Computed values

SevenNet-0+D3(BJ) (machine-learned potential) predicts that BaMgSe2O6 (R-3) has a bulk modulus of 58 GPa.
DFT (r2SCAN) predicts that Na2AgTlBr5Cl (P1) (remark: doubtful) has a hole mass (harmonic mean over directions) of 1.328 m_e.
PET-MAD-S 1.6 (machine-learned potential) gives Mg3ZnS2Te2 (Pmm2) a bulk modulus of 47 GPa.
PET-OMat-S (machine-learned potential) gives AuNi2Sn (P4/mmm) (remark: without LO-TO splitting) a highest zone-center phonon of 207 cm-1.
MACE-MPA-0 (machine-learned potential) gives BaCuSnSb (Cmcm) a volume of 28.1 Å³/atom.
DD-RSH-CAM gives AgZnAsS4 (I-4) a calculated smallest direct gap of 3.224 eV.
DFT (r2SCAN) predicts that TaPt (P4/nmm) ((100) biaxial strain, ε = +3%) has a density of states within about 0.2 eV of the Fermi level of 0.439 states/eV per atom, a mean Fermi velocity of 5.986 10⁵ m/s, an energy relative to the unstrained cell of 20.77 meV/atom and a mean in-plane stress, positive in tension of 6.045 GPa.
DFT (r2SCAN) predicts that Hf3Zr3As3P2N (Cm) has a density of states within about 0.4 eV of the Fermi level of 0.176 states/eV per atom, a highest zone-centre vibration of the computed cell of 415.8 cm⁻¹ and an energy of mixing from HfZrAsP and HfZrAsN in the R3m structure of 44.51 meV/atom.
DFT-LDA gives Ba2AgO3 (Immm) a volume of 17.3 Å³/atom.
DFT (r2SCAN) predicts that YBi3O4Se2 (Amm2) has a lowest optical phonon at the zone centre (negative if imaginary) of 50.22 cm⁻¹, a mean electronic relative permittivity of 9.017 and a long-wavelength refractive index (mean over directions) of 3.003.
When unstrained CuS (P63/mmc) is measured, the density is 4.6 g/cm³ (288 to 298 K). DFT (r2SCAN) gives CuS (P63mc) (+1.2% biaxial strain in the (0001) plane) a lattice constant a of 3.679 Å, a lattice constant c of 23.81 Å, a density of 4.550 g/cm³, a mean distance to the nearest neighbour of 2.239 Å, a shortest distance from S to its first shell of neighbours of 2.232 Å and a longest distance from S to its first shell of neighbours of 2.255 Å.
DFT-LDA predicts that VS2 (R3m) (uniaxial strain ∥ [1-100]: -3.6%) has a density of states within about 0.2 eV of the Fermi level of 0.964 states/eV per atom, a mean Fermi velocity of 2.039 10⁵ m/s and a largest spin moment on one atom of 0.000 μB.
DFT-LDA predicts that InGaAlN3 (P3m1) has a formation energy of -0.81 eV/atom.
rVV10 gives Zn4S3Te (Pmm2) a volume of 22.4 Å³/atom.
SCAN+rVV10 predicts that TiIr2Cu (P4/mmm) has a formation energy of -0.63 eV/atom.
DFT (r2SCAN) predicts that MgCd2Se2Te (Cm) has a volume of 30.0 Å³/atom.